DFT results

4H-SiC (P6₃mc), Cd dopant on a Si site (Cd(Si)), 4H polytype, charge 0, spin 1, on the hexagonal site of Si, about Cs symmetry, nucleus: Cd with 4 C at 2.11 to 2.20 Å, part of the defect, 2.18 Å from the atom with the most spin by DFT-HSE06 (remark: the isotropic part lacks core polarization) -> principal ¹¹¹Cd hyperfine value (smallest in size) 284 MHz, principal ¹¹¹Cd hyperfine value (middle in size) 286 MHz, principal ¹¹¹Cd hyperfine value (largest in size) 411 MHz